Computed values

* tetragonal Fe4Pd5 (space group I4/mmm): r2SCAN crystallographic density Dx 10.02 g/cm^3, energy above the convex hull of competing phases 44 meV/atom, cohesive energy 4.44 eV per atom, DOS at EF 0.89 per eV per atom
* tetragonal ZnAl2GeN4 (space group I-42m): r2SCANh calculated bandgap energy 4.19 eV
* MnFe3Nb8O24 (space group P2): r2SCAN+U E_form -2.75 eV per atom
* trigonal Mg2Al2Se4S (space group P3m1), carriers: holes: a thermal average over PBEsol's bands (fitted to HSE06's, with spin-orbit coupling) m*h,cond (HSE06 bands) 0.895 mₑ
* Zr4BN3 (space group Pm-3m): phonons alone in r2SCAN, at 300 K conduction-electron mean free path at room temperature calculated with r2SCAN plus any correction for spin-orbit interaction 6.2 nm, resistivity due to phonon scattering at room temperature, calculated with the r2SCAN functional and any correction for spin-orbit interaction 23.18 μΩ-cm
* tetragonal bismuth oxychloride (space group P4/nmm): HSE06+D3 magnetic moment 0.00 μ_B/atom
* orthorhombic Ca3Bi2O (space group Cmcm): r2SCAN+rVV10, from the optical spectrum conduction-electron plasma energy 4.99 eV
* orthorhombic MgSiN2 (space group Pna21), temperature: 300: r2SCAN lattice thermal conductivity along the most conductive direction at room temperature (BTE, r2SCAN) 60.86 W/m-K, r2SCAN-BTE orientationally averaged lattice thermal conductivity at room temperature in the isotopically pure limit 61.01 W/m-K, four-phonon scattering fraction for heat-carrying modes at room temperature from the Boltzmann transport equation with r2SCAN 2.1 %, MFP below which phonons contribute 50% of κ_lat at room temperature (r²SCAN, BTE) 216.3 nm, aa component of the lattice thermal conductivity tensor at room temperature (BTE with r2SCAN force constants) 53.57 W/m-K, BTE-calculated b-direction phonon thermal conductivity κph at room temperature in r2SCAN 60.86 W/m-K; vs measured: thermal conductivity 23 W/(m K) (ceramic, 300 K)
* monoclinic Tl2Ag2HfTe4 (space group C2/m): HSE06 cell volume per atom 30.1 Å3/atom
* orthorhombic Li3MgZn (100) surface (space group Cmcm): r2SCAN specific surface energy 0.64 J/m2
* cubic dysprosium titanate (space group Fd-3m): r2SCAN0 crystallographic density Dx 7.01 g/cm^3, energy above the convex hull of competing phases 6 meV/atom; vs measured: density 6870 kg/m³
* La6In11NbO28 (space group C2): Meep, on r2SCAN with the gap of HSE06 wire-grid extinction ratio (ER) at λ = 193 nm 19.3 dB, WGP transmittance at 193 nm 38 %
* tetragonal Sc2MoO6 (space group P42/mnm): HSE06 cell volume per atom 11.6 Å3/atom
* rhombohedral BaGa2Sb2O7 (space group R32): HSE06 (remark: without LO-TO splitting) highest optical phonon frequency at Γ 905 1/cm
* Li4CrSbO6 (space group C2): r2SCAN+U magnetic moment 0.00 μ_B/atom
* KNbS5 (space group P21/c): r2SCANh (remark: without LO-TO splitting) highest optical phonon frequency at Γ 537 1/cm
* tetragonal CaP2 (110) surface (space group I4122): r2SCAN specific surface energy 0.42 J/m2
* cubic Sr2Si (space group Fm-3m): r2SCAN crystallographic density Dx 3.04 g/cm^3, energy above the convex hull of competing phases 6 meV/atom, cohesive energy 3.21 eV per atom
* CsCl-type LaZn (space group Pm-3m): r2SCAN+rVV10 magnetic moment 0.00 μ_B/atom
* PuVSi3 (space group P63/mmc): r2SCAN crystallographic density Dx 7.61 g/cm^3, energy above the convex hull of competing phases 10 meV/atom, cohesive energy 4.96 eV per atom, DOS at EF 0.36 per eV per atom
* perovskite lutetium nickelate (space group Pnma): r2SCAN, by a search for non-collinear orders M_tot (noncollinear) 1.00 μB per formula unit
* Rh7Ir2 (space group P-3m1), (0001) surface: r2SCAN+rVV10 specific surface energy 2.68 J/m2
* rhombohedral Y3ScO6 (0001) surface (space group R3): r2SCAN+rVV10 specific surface energy 1.81 J/m2
* 2H-tungsten ditelluride: HSE06, with r2SCAN's spin-orbit correction calculated bandgap of the photodiode absorber 1.05 eV
* hexagonal Ba3Al5 (0001) surface (space group P63/mmc): r2SCAN specific surface energy 0.45 J/m2
* β-sodium gallate: DD-RSH-CAM with spin-orbit coupling calculated bandgap energy 6.95 eV
* tetragonal BaSrZn (space group P4/nmm): vdW-DF-cx magnetic moment 0.00 μ_B/atom
* monoclinic Al2TeSe2 (space group Cc): HSE06 calculated Eg (direct) 1.95 eV, calculated band gap with SOC 1.85 eV
* tetragonal Fe8Ir (space group I4/mmm): r2SCAN crystallographic density Dx 9.67 g/cm^3, energy above the convex hull of competing phases 6 meV/atom, cohesive energy 5.02 eV per atom, DOS at EF 0.67 per eV per atom
* Nb4AlC3 (space group P63/mmc): r2SCAN intraband plasma energy at the r2SCAN level 3.06 eV, r2SCAN resistivity of a square wire of width 8 nm at room temperature 53.2 μΩ-cm, ρph(77 K) from Ziman's formula with r2SCAN 4.05 μΩ-cm, Drude momentum relaxation time at room temperature calculated with r²SCAN 12.3 fs, temperature coefficient of resistivity (TCR) due to electron-phonon scattering at room temperature, calculated with r2SCAN 0.425 % per K, resistivity anisotropy ρ_max/ρ_min (r2SCAN) 2.46
* orthorhombic Sc6Co5 (100) surface (space group Immm): r2SCAN work function φ 3.94 eV
* Na3Ag2In9 (space group Immm): r2SCAN shear modulus μ 16 GPa, E-modulus 42 GPa